DFT results

HISS gives Li₂LaInTe₄ (P2/m, monoclinic) a computed energy gap of 0.7 eV.